DFT results

We ran RPA@r2SCAN on TiAgAl$_2$ (space group P4mm, no. 99) and found that its formation energy per atom is -0.10 eV per atom. We ran hybrid DFT (HSE06) on Ca2AuO2Br (space group R-3m) and found that its calculated E$_{gap}$ is 4.11 eV. When YCuHfS$_4$ (space group Imma, no. 74) is calculated with DFT (r2SCAN) (remark: doubtful: the gap is so narrow that the bands may be inverted), the reciprocal of the direction-averaged inverse hole effective mass is 0.374 m₀. We ran DFT (LDA) on Ca$_3$ZnO$_4$ (space group Pm$\bar{3}$m, no. 221) (remark: doubtful: the cell and its end members may not have kept one structure) and found that its CaO–ZnO mixing energy (Fm$\bar{3}$m endmembers as reference) is 77.29 meV atom⁻¹. We ran vdW-DF on Mo$_3$S$_4$SeTe (space group Cm, no. 8) (remark: doubtful: it includes the strain energy of another functional's geometry) and found that its formation energy per atom is -0.77 eV per atom. We ran DFT (r2SCAN) on MgAuIn (space group F-43m) and found that its cell volume per atom is 22.4 Å³/atom. When silicon (space group Cmcm, no. 63) is calculated with DFT (LDA), the DOS near E$_F$ (about ±0.2 eV) is 0.392 states/eV per atom and the Fermi-surface average of v$_F$ is 14.51 10⁵ m/s. We ran HSE06+D3(BJ) on V$_2$Te (space group P4/nmm, no. 129) (on the lattice of Ta2Te) (remark: doubtful: a control may not isolate what it is meant to, or may not be quite as described) and found that its lowest ω$_{opt}$(Γ) (< 0 if imaginary) is 12.95 cm⁻¹. We ran DFT-PBEsol on Zn2SnSiAs4 (space group I-42m) (-1.6% biaxial strain in the (001) plane) and found that its strain energy E$_s$ is 3.835 meV atom⁻¹ and its mean in-plane normal stress in the tension-positive convention is -1.710 GPa. We ran DFT-PBEsol on Sc$_2$RhZn$_3$ (space group R$\bar{3}$m, no. 166) and found that its calculated E$_{gap}$ is 0.00 eV. When CaAgPO4 (space group I-4) is calculated with AFQMC, the atomisation energy per atom is 5.066 eV per atom. We ran DFT-PBEsol on Rh$_3$CuGa$_2$ (space group P$\bar{3}$m1, no. 164) and found that its formation energy per atom is -0.53 eV per atom. We ran rVV10 on V$_3$S$_2$ (space group I4/mmm, no. 139) (at 1.5 GPa) (remark: without LO-TO splitting) and found that its highest-frequency Γ mode without LO–TO splitting is 395 cm⁻¹. When ZrIn2Zn (space group I4/mmm) is calculated with vdW-DF2, the DOS near E$_F$ (about ±0.2 eV) is 0.836 states/eV per atom and the Fermi-surface average of v$_F$ is 4.180 10⁵ m/s. When Na$_3$Ba$_3$P$_2$Sb (space group P$\bar{6}$2m, no. 189) is calculated with DFT-PBEsol (remark: doubtful), the ε(0) is 23.0. We ran DD-RSH-CAM on WSnO4 (space group Pnna) (+2.25% biaxial strain in the (100) plane) (remark: doubtful: the cell may not be fully relaxed) and found that its calculated E$_{gap}$ is 2.90 eV. In experiments on unstrained WSnO4 (α (orthorhombic), Pnna), the band gap is 1.7 eV (indirect, approximate). When LuBiO$_4$ (space group C2/c, no. 15) (on the lattice of ScBiO4) is calculated with hybrid DFT (HSE06), the lowest ω$_{opt}$(Γ) (< 0 if imaginary) is 84.23 cm⁻¹. When ordered Zr$_{0.75}$Ti$_{0.25}$Se$_2$ (space group Cm, no. 8) is calculated with DFT-PBEsol, the Hill shear modulus is 30.94 GPa, the Hill-averaged Young's modulus is 80.66 GPa, the ω$_{max}$(Γ) of the simulation cell is 261.3 cm⁻¹, the ν$_H$ is 0.303, the polycrystalline longitudinal sound velocity is 4.261 km s⁻¹ and the polycrystalline transverse sound velocity is 2.264 km s⁻¹. We ran DFT-PBEsol on ordered Sc$_{0.75}$Ga$_{0.25}$N (space group Pmmm, no. 47) and found that its Debye temperature Θ$_D$ from the average sound velocity is 794.1 K. When TiNbMn$_4$ (space group F$\bar{4}$3m, no. 216) is calculated with DFT-PBEsol, the DOS near E$_F$ (about ±0.2 eV) is 1.420 states/eV per atom, the spin polarisation in the vicinity of the Fermi level is -0.10 %, the Hill shear modulus is 66.00 GPa, the Hill-averaged Young's modulus is 179.8 GPa, the c$_{11}$ is 284.1 GPa and the c$_{12}$ is 183.6 GPa. We ran DFT-PBEsol on HfPd$_2$P$_2$ (space group P$\bar{3}$m1, no. 164) and found that its cell volume per atom is 16.0 Å³/atom. We ran PET-OMat-S (machine-learned potential) on Ag$_2$CaSiSSe$_3$ (space group Cm, no. 8) and found that its bulk modulus is 41 GPa. When LiO (space group P42/mnm) (at 3 GPa) is calculated with DFT-PBEsol, the ε(0) is 6.3. When Sc$_2$Te (space group I4/mmm, no. 139) is calculated with hybrid DFT (HSE06), the c$_{33}$ is 136.1 GPa, the c$_{44}$ is 38.23 GPa, the ν$_H$ is 0.299, the polycrystalline longitudinal sound velocity is 4.825 km s⁻¹, the polycrystalline transverse sound velocity is 2.582 km s⁻¹ and the Debye temperature Θ$_D$ from the average sound velocity is 304.2 K.